Computed values

According to r²SCAN + T-matrix and Boltzmann transport, lanthanum on the indium site in InN (charge state 0, orientational average) (remark: this method missed its lab check) has a defect concentration at which κ_latt(300 K) is 10% below its defect-free value of 9.1e+18 per cm³ and a defect concentration at which κ_latt(300 K) is 50% below its defect-free value of 1.5e+20 per cm³. According to r²SCAN + T-matrix and Boltzmann transport, boron on the zinc site in ZnInGaO4 [#160] (ordered approximant, +1 charged defect, excl. free-carrier scattering, directional avg.) (remark: this method missed its lab check on dopants that give free carriers; the defect's scattering is probably a little low; the real, disordered material conducts heat much less well) has a defect concentration at which κ_latt(300 K) is 50% below its defect-free value of 7.7e+20 per cm³.